Q: What does HSE06+rVV10 on r2SCAN+rVV10 geometries give for free-standing pristine monolayer 1T-SnS2?
A: The HOMO level (vacuum level = 0) is -7.49 eV and the lowest unoccupied eigenvalue aligned to the vacuum level is -4.97 eV.

Q: What does HSE06 ΔSCF on r2SCAN geometries give for a nitrogen substitutional on oxygen complexed with an oxygen vacancy in InGaZnO$_{4}$ [P2/m] (Ga and Zn ordered in rows, charge +1, on the O site with 2 Ga at 1.88 to 2.15 Å and 2 Zn at 1.97 Å, atom: O with 2 Ga at 1.91 to 1.98 Å and 2 Zn at 2.06 to 2.12 Å, 2.5 Å from the defect) (remark: such values missed their lab check)?
A: The O 1s BE shift referenced to the same crystallographic site in the pristine host is 0.75 eV and the ΔE$_{B}$(O 1s) relative to the perfect-crystal O site average is 1.02 eV.